Calculated properties

[PBEsol + Landauer transport] Ni at the Σ9 (114)[1-10] symmetric tilt grain boundary in fcc Rh, substituting for Rh, 0.82 solute atoms per nm² (remark: the same calculation in r2SCAN missed its lab check on pure metals' clean boundaries; what a magnetic solute adds depends strongly on the functional; the functionals differ on the solute's moment; may not be converged; its magnetic state is unsure): spin-up specific resistance = 0.837 fΩ m², spin-down resistance-area product = 0.837 fΩ m²